According to harmonic transition-state theory on r²SCAN+rVV10//rev-vdW-DF2, Rh(C2H4)* → Rh* + C2H4* on the Rh(211) surface (remark: the same calculation in rev-vdW-DF2 missed its lab check on barriers; the saddle is mainly another motion than the bond's breaking; the slab's lower magnetic state isn't used) has a log10 of the forward rate constant in s⁻¹ (200 °C) of 7.6, a log10 of the forward rate constant in s⁻¹ (300 °C) of 8.5, a log10 of the forward rate constant in s⁻¹ (400 °C) of 9.0 and a log10 of the backward rate constant in s⁻¹ (300 °C, per site at unit coverages) of 8.0.

At the harmonic transition-state theory on r²SCAN+rVV10//rev-vdW-DF2 level, the reaction W((CH3)3CN)2* → W(CH3C(CH2)(CH3)N)((CH3)3CN)* + H* on Si-terminated tetragonal WSi2(112) (remark: the same calculation in rev-vdW-DF2 missed its lab check on barriers) shows a log10 of the forward rate constant in s⁻¹ (200 °C) of -2.1, a log10 of the forward rate constant in s⁻¹ (300 °C) of 0.5, a log10 of the forward rate constant in s⁻¹ (400 °C) of 2.3 and a log10 of the backward rate constant in s⁻¹ (300 °C, per site at unit coverages) of -7.2.

At the harmonic transition-state theory on optB88-vdW//rev-vdW-DF2 level, the reaction TaCp(CO)* → Ta(Cp)* + CO* on Al-terminated Al3Ta(110) (remark: the same calculation in rev-vdW-DF2 missed its lab check on barriers; a much lower path may exist; an earlier saddle may be higher) shows a log10 of the forward rate constant in s⁻¹ (200 °C) of -4.4, a log10 of the forward rate constant in s⁻¹ (300 °C) of -1.3, a log10 of the forward rate constant in s⁻¹ (400 °C) of 0.9 and a log10 of the backward rate constant in s⁻¹ (300 °C, per site at unit coverages) of 7.7.

According to harmonic transition-state theory on optB88-vdW//rev-vdW-DF2, the elementary step TaNBr* → TaBr* + N* over the nitrogen-terminated (10-11) facet of ε-phase TaN (remark: the same calculation in rev-vdW-DF2 missed its lab check on barriers; the saddle has no imaginary mode on a rigid slab) has a log10 of the forward rate constant in s⁻¹ (200 °C) of -1.0, a log10 of the forward rate constant in s⁻¹ (300 °C) of 1.4, a log10 of the forward rate constant in s⁻¹ (400 °C) of 3.2 and a log10 of the backward rate constant in s⁻¹ (300 °C, per site at unit coverages) of 8.9.

At the harmonic transition-state theory on rev-vdW-DF2 level, the reaction cyclo[CCHCHCHCHCH]* → cyclo[CCCHCHCHCH]* + H* on Si-terminated C54-TiSi2(111) (remark: this method missed its lab check on barriers) shows a log10 of the forward rate constant in s⁻¹ (200 °C) of 1.1, a log10 of the forward rate constant in s⁻¹ (300 °C) of 3.2, a log10 of the forward rate constant in s⁻¹ (400 °C) of 4.6 and a log10 of the backward rate constant in s⁻¹ (300 °C, per site at unit coverages) of 1.6.

According to harmonic transition-state theory on RPBE//rev-vdW-DF2, *MoO2(CH3)Br + *H → *MoO2Br + *CH4 on Mo(110) (remark: only an estimate, as no saddle converged) has a log10 of the forward rate constant in s⁻¹ (200 °C, per site at unit coverages) of -2.9, a log10 of the forward rate constant in s⁻¹ (300 °C, per site at unit coverages) of 0.1, a log10 of the forward rate constant in s⁻¹ (400 °C, per site at unit coverages) of 2.2 and a log10 of the backward rate constant in s⁻¹ (300 °C, per site at unit coverages) of -2.6.

At the harmonic transition-state theory on r²SCAN+rVV10//rev-vdW-DF2 level, the reaction CHNH* → CNH* + H* on Al/Ir-terminated IrAl(110) (remark: the same calculation in rev-vdW-DF2 missed its lab check on barriers) shows a log10 of the forward rate constant in s⁻¹ (200 °C) of 2.3, a log10 of the forward rate constant in s⁻¹ (300 °C) of 4.3, a log10 of the forward rate constant in s⁻¹ (400 °C) of 5.7 and a log10 of the backward rate constant in s⁻¹ (300 °C, per site at unit coverages) of -1.1.

At the harmonic transition-state theory on RPBE//rev-vdW-DF2 level, CFO(a) → CF(a) + O(a) on the Ru(0001) facet shows a log10 of the forward rate constant in s⁻¹ (200 °C) of -0.8, a log10 of the forward rate constant in s⁻¹ (300 °C) of 1.6, a log10 of the forward rate constant in s⁻¹ (400 °C) of 3.2 and a log10 of the backward rate constant in s⁻¹ (300 °C, per site at unit coverages) of -4.5.

At the harmonic transition-state theory on r²SCAN+rVV10//rev-vdW-DF2 level, the reaction AlH2(Cp)* → AlH(Cp)* + H* on Al/Co-terminated CoAl(110) (remark: the same calculation in rev-vdW-DF2 missed its lab check on barriers; the slab's lower magnetic state isn't used) shows a log10 of the forward rate constant in s⁻¹ (200 °C) of 12.8, a log10 of the forward rate constant in s⁻¹ (300 °C) of 12.9, a log10 of the forward rate constant in s⁻¹ (400 °C) of 12.9, a log10 of the backward rate constant in s⁻¹ (300 °C, per site at unit coverages) of 11.8 and a log10 of the reaction probability per collision from the gas (300 °C) of 0.0.

According to harmonic transition-state theory on optB88-vdW//rev-vdW-DF2, CH3CNCH2* dissociation to CH2CNCH2* + H* on the NiSi(111) surface exposing both Ni and Si (remark: the same calculation in rev-vdW-DF2 missed its lab check on barriers) has a log10 of the forward rate constant in s⁻¹ (200 °C) of 1.3, a log10 of the forward rate constant in s⁻¹ (300 °C) of 3.3 and a log10 of the forward rate constant in s⁻¹ (400 °C) of 4.7.

At the harmonic transition-state theory on optB88-vdW//rev-vdW-DF2 level, CHCC* dissociation into CH* and C2* on W(110) (remark: the same calculation in rev-vdW-DF2 missed its lab check on barriers) shows a log10 of the forward rate constant in s⁻¹ (200 °C) of 9.9, a log10 of the forward rate constant in s⁻¹ (300 °C) of 10.5, a log10 of the forward rate constant in s⁻¹ (400 °C) of 10.9 and a log10 of the backward rate constant in s⁻¹ (300 °C, per site at unit coverages) of -1.1.

At the harmonic transition-state theory on RPBE//rev-vdW-DF2 level, Al(C2H5)2F_ads → Al(C2H5)2_ads + F_ads on aluminum-terminated RuAl(100) shows a log10 of the forward rate constant in s⁻¹ (200 °C) of 4.2, a log10 of the forward rate constant in s⁻¹ (300 °C) of 5.8, a log10 of the forward rate constant in s⁻¹ (400 °C) of 7.0, a log10 of the backward rate constant in s⁻¹ (300 °C, per site at unit coverages) of 10.1 and a log10 of the reaction probability per collision from the gas (300 °C) of -4.7.

According to harmonic transition-state theory on rev-vdW-DF2, SiHI2_ads → SiI2_ads + H_ads on silicon-terminated TaSi2(10-12) (remark: this method missed its lab check on barriers) has a log10 of the forward rate constant in s⁻¹ (200 °C) of 11.0, a log10 of the forward rate constant in s⁻¹ (300 °C) of 11.3, a log10 of the forward rate constant in s⁻¹ (400 °C) of 11.6 and a log10 of the backward rate constant in s⁻¹ (300 °C, per site at unit coverages) of 10.2.

At the harmonic transition-state theory on optB88-vdW//rev-vdW-DF2 level, Ti(NH3)Br3* dissociation to Ti(NH2)Br3* + H* on the TiN(100) surface exposing both N and Ti (remark: the same calculation in rev-vdW-DF2 missed its lab check on barriers) shows a log10 of the forward rate constant in s⁻¹ (200 °C) of 8.0, a log10 of the forward rate constant in s⁻¹ (300 °C) of 8.7, a log10 of the forward rate constant in s⁻¹ (400 °C) of 9.2 and a log10 of the backward rate constant in s⁻¹ (300 °C, per site at unit coverages) of 2.2.

At the harmonic transition-state theory on optB88-vdW//rev-vdW-DF2 level, Al–ligand bond cleavage in Al(N(CH3)2)Cl2* yielding AlCl2* + N(CH3)2* on the Al-terminated γ-TiAl (110) facet (remark: the same calculation in rev-vdW-DF2 missed its lab check on barriers) shows a log10 of the forward rate constant in s⁻¹ (200 °C) of 3.8, a log10 of the forward rate constant in s⁻¹ (300 °C) of 5.5, a log10 of the forward rate constant in s⁻¹ (400 °C) of 6.7, a log10 of the backward rate constant in s⁻¹ (300 °C, per site at unit coverages) of 8.4 and a log10 of the reaction probability per collision from the gas (300 °C) of 0.0.

At the harmonic transition-state theory on optB88-vdW//rev-vdW-DF2 level, the reaction MoF6* + H* → MoF5* + HF* on Si-terminated Mo5Si3(110) (remark: the same calculation in rev-vdW-DF2 missed its lab check on barriers; a much lower path may exist; DFT didn't follow the whole path) shows a log10 of the forward rate constant in s⁻¹ (200 °C, per site at unit coverages) of -5.4, a log10 of the forward rate constant in s⁻¹ (300 °C, per site at unit coverages) of -2.3, a log10 of the forward rate constant in s⁻¹ (400 °C, per site at unit coverages) of -0.1 and a log10 of the backward rate constant in s⁻¹ (300 °C, per site at unit coverages) of -0.6.

According to harmonic transition-state theory on optB88-vdW//rev-vdW-DF2, the dissociation of Al(N(CH3)2)2(Me-amd)* into Al(N(CH3)2)(Me-amd)* and N(CH3)2* on Al/Sc-terminated Al3Sc(111) (Me-amd: N,N'-dimethylacetamidinate) (remark: the same calculation in rev-vdW-DF2 missed its lab check on barriers; the barrier may be too low, as DFT didn't follow the whole path) has a log10 of the forward rate constant in s⁻¹ (200 °C) of 9.0, a log10 of the forward rate constant in s⁻¹ (300 °C) of 9.6, a log10 of the forward rate constant in s⁻¹ (400 °C) of 10.1, a log10 of the backward rate constant in s⁻¹ (300 °C, per site at unit coverages) of 4.7 and a log10 of the reaction probability per collision from the gas (300 °C) of 0.0.

According to harmonic transition-state theory on r²SCAN+rVV10//rev-vdW-DF2, *SiH(CH3)3 → *Si(CH3)3 + *H on Ir(111) predosed with fluorine to 11.6 atoms nm⁻² (simulation cell of 1.03 nm² in the surface plane) (remark: the same calculation in rev-vdW-DF2 missed its lab check on clean surfaces' barriers; an adsorbed state may be short-lived; may be too fast, as any rise to the separated fragments isn't counted) has a log10 of the forward rate constant in s⁻¹ (200 °C) of 13.0, a log10 of the forward rate constant in s⁻¹ (300 °C) of 13.1 and a log10 of the forward rate constant in s⁻¹ (400 °C) of 12.9.

At the harmonic transition-state theory on optB88-vdW//rev-vdW-DF2 level, SiIOC(CH3)(CHC(CH3)(O))* → SiOC(CH3)(CHC(CH3)(O))* + I* on the Si-terminated IrSi(011) surface (b < a < c) (remark: the same calculation in rev-vdW-DF2 missed its lab check on barriers) shows a log10 of the forward rate constant in s⁻¹ (200 °C) of 5.9, a log10 of the forward rate constant in s⁻¹ (300 °C) of 7.1, a log10 of the forward rate constant in s⁻¹ (400 °C) of 7.9 and a log10 of the backward rate constant in s⁻¹ (300 °C, per site at unit coverages) of 9.8.

At the harmonic transition-state theory on rev-vdW-DF2 level, the dissociation of adsorbed Ni(NO) into adsorbed Ni and adsorbed NO on the mixed Al/Ni-terminated NiAl(110) surface (remark: this method missed its lab check on barriers; an earlier saddle may be higher) shows a log10 of the forward rate constant in s⁻¹ (200 °C) of 4.0, a log10 of the forward rate constant in s⁻¹ (300 °C) of 5.2, a log10 of the forward rate constant in s⁻¹ (400 °C) of 6.1 and a log10 of the backward rate constant in s⁻¹ (300 °C, per site at unit coverages) of 8.7.

At the harmonic transition-state theory on RPBE//rev-vdW-DF2 level, the surface reaction NH3* + Cl* → NH2* + HCl* on the Si-terminated CoSi2(111) surface (remark: a lower minimum lies just before the saddle) shows a log10 of the forward rate constant in s⁻¹ (200 °C, per site at unit coverages) of 4.5, a log10 of the forward rate constant in s⁻¹ (300 °C, per site at unit coverages) of 6.0 and a log10 of the forward rate constant in s⁻¹ (400 °C, per site at unit coverages) of 7.1.

According to harmonic transition-state theory on rev-vdW-DF2, splitting of chemisorbed NH3 into adsorbed NH2 and a hydrogen adatom on Al-terminated θ-CuAl2(001) (remark: this method missed its lab check on barriers) has a log10 of the forward rate constant in s⁻¹ (200 °C) of 5.2, a log10 of the forward rate constant in s⁻¹ (300 °C) of 6.5, a log10 of the forward rate constant in s⁻¹ (400 °C) of 7.4, a log10 of the backward rate constant in s⁻¹ (300 °C, per site at unit coverages) of 2.3 and a log10 of the reaction probability per collision from the gas (300 °C) of -1.7.

At the harmonic transition-state theory on RPBE//rev-vdW-DF2 level, *CH3N(CH3)CHCHN(CH3)CH3 + *O → *CH3N(CH3)CHCN(CH3)CH3 + *OH on Co(0001) shows a log10 of the forward rate constant in s⁻¹ (200 °C, per site at unit coverages) of 3.9, a log10 of the forward rate constant in s⁻¹ (300 °C, per site at unit coverages) of 5.5, a log10 of the forward rate constant in s⁻¹ (400 °C, per site at unit coverages) of 6.7 and a log10 of the backward rate constant in s⁻¹ (300 °C, per site at unit coverages) of 4.7.

According to harmonic transition-state theory on rev-vdW-DF2, the surface reaction of acac ligands with adsorbed H2O to adsorbed Hacac and OH on Pt(111) (Hacac: acetylacetone (enol), acac: acetylacetonate) (remark: this method missed its lab check on barriers) has a log10 of the forward rate constant in s⁻¹ (200 °C, per site at unit coverages) of 7.9, a log10 of the forward rate constant in s⁻¹ (300 °C, per site at unit coverages) of 8.4 and a log10 of the forward rate constant in s⁻¹ (400 °C, per site at unit coverages) of 8.8.